First-principles data

1. Mn15CrO24 [R-3]: r²SCAN+U largest local moment 3.42 μB, saturation magnetisation μ_0M_s 1.74 T, energy of the lowest non-ferromagnetic order relative to the ferromagnetic state 6 meV per magnetic atom
2. FeGaIrO6 [Cmmm]: r²SCAN+U largest local moment 3.86 μB, absolute value of the spin polarization at EF 76 %, energy of the lowest non-ferromagnetic order relative to the ferromagnetic state 18 meV per magnetic atom
3. LaYMn4 [F-43m]: DFT-r2SCAN largest local moment 4.00 μB, saturation magnetisation μ_0M_s 0.00 T, absolute value of the spin polarization at EF 0.0 %, energy of the lowest non-ferromagnetic order relative to the ferromagnetic state -209 meV per magnetic atom
4. MgCd2MnTe4 [Pmn21]: r²SCAN+rVV10 largest local moment 4.39 μB, saturation magnetisation μ_0M_s 0.00 T, energy of the lowest non-ferromagnetic order relative to the ferromagnetic state -4 meV per magnetic atom